We ran r2SCAN+rVV10 on the reaction Ru(chd)(CO)2* + H2 → RuH(CO)2(chd·H)* (and then RuC8H10O2 leaves to the gas) on amorphous HfO2 with 6.7 OH per nm², carrying the product of Ru(chd)(CO)3 → Ru(chd)(CO)2* + CO (1.19 nm² cell) (remark: not checked against measurements; one patch of a glass that a learned potential made) and found that its reaction energy (from the separated reactants to the adsorbed products) is -0.30 eV, its reaction energy (from the separated reactants to the separated products) is 0.78 eV and its desorption energy of the gaseous product is 1.07 eV. When the reaction Hf(MeCp)2Me(OMe) → Hf(MeCp)2(OMe)* + Me* (Hf(MeCp)2Me(OMe) = methoxo(methyl)bis(methylcyclopentadienyl)hafnium) at a full inhibitor layer of aniline (bound by aniline → C6H6N* + ½ H2; 2.7 per nm²), less one molecule per cell, on clean (110) surface of tungsten (slab cell with a surface area of 1.48 nm²) is calculated with r2SCAN+rVV10 (remark: not checked against measurements; a lower path may exist; an unconfirmed saddle), the transition-state energy (relative to the separated reactants) is -0.19 eV, the activation barrier (from the adsorbed state) is 1.04 eV and the shift of the transition-state energy by the inhibitor (inhibited less uninhibited surface, each at its best site) is 2.90 eV. We ran r2SCAN+rVV10 on bis(acetylacetonato)dicarbonylruthenium adsorbed on a full inhibitor layer of butanethiol (bound by BuSH → C4H9S* + ½ H2; 5.6 per nm²), less one molecule per cell, on clean TiN(100) (slab cell with a surface area of 1.78 nm²) (remark: its electronic state is in doubt; the reference layer relaxed to a lower form) and found that its shortest distance from the molecule's C to an inhibitor's H is 2.60 Å, its height of the precursor's Ru above the undisturbed layer's top heavy atom is 2.8 Å and its net Bader charge of the adsorbed molecule is -0.01 e. We ran transition-state theory on rev-vdW-DF2//r2SCAN+rVV10 on the reaction O-H* + Ru(acac)2(CO)2 → O-Ru(acac)(CO)2* + Hacac (Ru(acac)2(CO)2 = bis(acetylacetonato)dicarbonylruthenium) at a full inhibitor layer of (dimethylamino)trimethylsilane (bound by SiMe3(NMe2) + H* → SiC3H9* + C2H7N; 2.8 per nm²), less one molecule per cell, on amorphous SiO2 with 4.1 OH per 100 Å² of surface (surface cell area 1.45 nm², p = 10 Pa) (remark: not checked against measurements; from a constrained structure, not a true saddle; one patch of a glass that a learned potential made; the slab has a lower form; the top may be a constrained point on the way into the layer; with estimated vibrations) and found that its log10 of the reverse rate constant in s⁻¹ (250 °C) is 11.1 and its log10 of the reaction probability per collision (250 °C) is -13.1. When the reaction CoCp2 → Co(C5H5)* + C5H5* (CoCp2 = bis(cyclopentadienyl)cobalt) at a full inhibitor layer of bis(dimethylamino)dimethylsilane (bound by SiMe2(NMe2)2 → SiC6H17N2* + ½ H2; 1.9 per nm²) on bare Ru(0001) (1.57 nm² cell) is calculated with r2SCAN+rVV10 (remark: not checked against measurements; the inhibitors move aside, over an unknown barrier), the reaction energy (from the separated reactants to the adsorbed products) is -0.20 eV.